DFT results

HSE06 gives MgCd2Zn3O6 (P31m) an electron effective mass of 0.25 m_e.